When Bi₃TaO₇ (C222₁) is calculated with HSE06, the theoretical band gap is 3.4 eV.
When Co₃(P₂O₇)₂ (P2₁/c) is calculated with r2SCAN+U, the theoretical band gap is 0.2 eV.